SbTe2 [P-3m1], partner: MgO(001), face: (0 0 1)
functional: r2SCAN+rVV10
work of adhesion to MgO(001) by r2SCAN+rVV10: 0.33 J/m²
energy of the interface with MgO(001) by r2SCAN+rVV10: 1.13 J/m²

alpha-zirconium [#194]
functional: r2SCAN+rVV10
work of adhesion to MgO(001) by r2SCAN+rVV10: 1.17 J/m²
energy of the interface with MgO(001) by r2SCAN+rVV10: 2.02 J/m²
wetting ratio with MgO(001) by r2SCAN+rVV10: 0.30

L12 Cu3Al [Pm-3m]
functional: r2SCAN+rVV10
work of adhesion to MgO(001) by r2SCAN+rVV10: 0.81 J/m²
wetting ratio with MgO(001) by r2SCAN+rVV10: 0.21

TiHf2N2 [#12]
functional: r2SCAN+rVV10
work of adhesion to MgO(001) by r2SCAN+rVV10: 1.54 J/m²